First-principles data

Calculations on the reaction C2H5* + H* → C2H6(g) (recombinative desorption) at two bonded surface atoms (Ga-C2H5 and Sb-H) on otherwise unpassivated GaSb(110) surface (A = 1.58 nm² per surface cell) with r2SCAN+rVV10 (remark: not checked against measurements) yield a reaction energy to the separated products of -0.32 eV, a ΔE_r to the adsorbed product state, prior to desorption of -0.57 eV and a desorption energy E_des (gaseous product) of 0.25 eV.
Calculations on the reaction O-SiMe3* + WF6 → O-WF5* + SiMe3F (inhibitor's displacement; following O-H* + SiMe3(NMe2) → O-SiMe3* + HNMe2; the grafted Si is bonded to one O of the surface) on hydroxylated α-Al2O3(0001), with 15.3 bridging OH per nm² (1.37 nm² cell) with RPBE//r2SCAN+rVV10 (remark: not checked against measurements; other bonds change too) yield an E_rxn (separated products vs. separated reactants) of -1.29 eV.
With RPBE//rev-vdW-DF2, we obtain for the reaction Al(CH3)3* → Al(CH3)2* + CH3* on Al-terminated θ-CuAl2(001) precovered with 3.8 (Cp) per nm² (in-plane cell area 1.83 nm²) (remark: this method puts whole depositions too far uphill; the surface itself rearranges; an adsorbed state may be short-lived; the search may have missed a lower arrangement of the layer) a surface reaction energy ΔE, each adsorbate in its own cell of 1.51 eV.
With RPBE//rev-vdW-DF2, we obtain for the surface reaction Si2H6(ads) → 2 SiH3(ads) on Co/Si-terminated CoSi(100) with 4.3 PF3 per nm² coadsorbed (in-plane cell area 1.17 nm²) (remark: not checked against measurements) a surface reaction energy ΔE, each adsorbate in its own cell of -0.21 eV.
With r2SCAN+rVV10, we obtain for the reaction W-O + HBr → W-Br + H-O of one molecule with one W-O bond in vitreous WO3 (at one 1.7 Å bond picked for a low transition state, with the attacked W bonded to 4 O, and the leaving O to 1 W) (remark: this method missed its lab check on reaction energies; a learned potential made the glass; other bonds change too; its cells are open ones, with large voids; the search is unsure in glasses with a metal; the molecule splits at another bond first; the attacked bond doesn't fully break) an energy of reaction from the separated gas molecule and glass, negative when energetically favored of -1.26 eV.
With r2SCAN+rVV10//rev-vdW-DF2, we obtain for the elementary step N2O* → N2* + O* on Cl-covered Ir(111) with 7.8 preadsorbed Cl atoms per nm² (in-plane cell area 1.03 nm²) (remark: not checked against measurements; the layer rearranges into a higher form than its reference, and a lower one may exist; the search may have missed a lower arrangement of the layer) a surface reaction energy ΔE, each adsorbate in its own cell of -1.75 eV.
Calculations on the reaction SiH3* → SiH2* + H* (decomposition of an adsorbed fragment; the group's H moves to a surface N atom that is two bonds from its site, and its Si atom bonds to a surface In atom that is three or more bonds from its site) at two bonded surface atoms (In-H and N-SiH3) on otherwise unpassivated InN(10-10) surface (A = 1.61 nm² per surface cell) with HSE06-D3(BJ)//r2SCAN+rVV10 (remark: not checked against measurements; other bonds change too; the product isn't quite the equation's) yield an energy of reaction of 0.25 eV.
With RPBE//rev-vdW-DF2, we obtain for NH3(ads) → NH2(ads) + H(ads) on Mo(110) at a PF3 precoverage of 3.6 nm⁻² (in-plane cell area 1.12 nm²) (remark: not checked against measurements) a surface reaction energy ΔE, each adsorbate in its own cell of -0.67 eV.